Simulation summary

- amorphous multicomponent oxide with In, Ga and Zn cations in a mole ratio of 1:3:6, Zn atom (bonded to 5 O; to 4 O without the defect; 3.89 Å from the defect) at an O vacancy holding two H (charge 0; as two H on metals; the missing O was bonded to 1 Ga and 3 Zn; nearest metals Ga at 1.6 Å, Zn at 2.1 Å, Zn at 2.2 Å, Zn at 2.7 Å and Zn at 3.4 Å): HSE06 on r2SCAN geometries (remark: such values missed their lab check; a learned potential made the glass) ⁶⁷Zn quadrupole coupling constant (C_Q) -10.8 MHz
- monoclinic HfO$_{2}$ (P21/c) alloyed with Ca and W at 3.12% and 3.12% of the metal sites, respectively, stress-free, Hf$_{30}$CaWO$_{64}$ SQS supercell, one configuration: r2SCAN+rVV10 effective CN of Ca 6.7, mean bond length of calcium atoms 2.279 Å, effective CN of Hf 6.7, mean bond length of hafnium atoms 2.124 Å, effective CN of W 6.3, mean bond length of tungsten atoms 1.974 Å
- α-Al$_{2}$O$_{3}$(0001), clean to start with, with oxygen replaced by 2 fluorine atoms at 5.1 per nm², recoil ejection of AlF from the surface, outward normal recoil direction for the entire AlF unit, held by 2 Al-O and 2 Al-F bonds to the surface, Al 1.15 Å below the uppermost atom, 1.37 nm² slab at 0 K: r2SCAN molecular dynamics (remark: not checked against measurements) estimated kinetic energy of outward center-of-mass motion of escaped AlF$_{3}$ for a recoil of 8.863 eV 1.01 eV, estimated kinetic energy of outward center-of-mass motion of escaped AlF$_{3}$ for a recoil of 11.21 eV 2.58 eV, estimated kinetic energy of outward center-of-mass motion of escaped AlF$_{3}$ for a recoil of 16.59 eV 5.70 eV
- fluorinated monoclinic HfO2(-111), with 18.3 F per nm², reaction Hf(CH3CN)* + CH3CN(g) → Hf(CH3CN)2* at a top Hf atom (originally bonded to 6 F; already out on the surface, 6.3 Å from its lattice site), in a rebuilt form of the surface, 1.31 nm² cell: ωB97M-V//r2SCAN+rVV10 (remark: not checked against measurements; the surface has many rebuilt forms, and lower ones may exist; the surface is metastable, as it has a lower form) reaction energy ΔE for taking up the ligand -1.63 eV
- amorphous multicomponent oxide with In, Ga and Zn cations in a mole ratio of 2:1:2, O atom (of a hydroxyl; neighbours Zn at 1.97 Å (which has 4 O), In at 2.10 Å (5 O); H at 0.974 Å; 0.97 Å from the defect) at an O vacancy holding two H (charge +2; as one H on metal and a hydroxyl; the missing O was bonded to 3 In and 1 Zn; nearest metals Zn at 1.9 Å, In at 2.1 Å, In at 2.2 Å, Ga at 3.7 Å and In at 3.8 Å): r2SCAN meta-GGA (remark: not checked against measurements; a learned potential made the glass; without the cell's charged background, about 0.2 eV higher per unit of positive charge; with the core hole its sign may differ) O 1s binding energy shift without final-state effects, relative to the O average in the defect-free film 1.02 eV, initial-state contribution to the O 1s binding energy shift, referenced to the same atom with no defect present 1.19 eV
- amorphous HfO2 on amorphous Al2O3, O atom (bonded to 2 Al at 1.74 to 1.76 Å with an angle of 112°; 3.4 Å from the defect's centre; 4.8 Å into the amorphous Al2O3 from the other interface) at an O vacancy (charge 0; 5.1 Å into the amorphous Al2O3 from the interface) in a stack: PBEsol ΔSCF on HSE06 geometries (remark: atoms' shifts narrowly missed their lab check; one small model of the interface) O 1s BE shift vs. the same atom without the defect -0.05 eV, O 1s initial-state shift referenced to the same atom without the defect 0.00 eV, screening part of the defect-induced O 1s core-level shift (same atom, with vs. without the defect) -0.05 eV
- diamond cubic Si (space group Fd-3m, no. 227), Bi-Zn pair ($\mathrm{Bi_{Si}}$–$\mathrm{Zn_{Si}}$), charge 0, spin 1/2, about Cs symmetry, nucleus: Bi with 3 Si at 2.61 to 2.63 Å and 1 Zn at 2.66 Å, part of the defect, 3.82 Å from the atom with the most spin: r2SCAN on HSE06 geometries (remark: probably depends on the cell's size) Voronoi atomic spin population ρ 0.007 electrons
- amorphous In-Zn-O with In:Zn = 2:1, O atom (bonded to 2 In and 1 Zn at 1.96 to 2.13 Å), melt-quench model no. 6, without defects: HSE06 on r2SCAN geometries (remark: such values missed their lab check; a learned potential made the glass) nuclear quadrupole coupling constant C_Q of ¹⁷O 3.28 MHz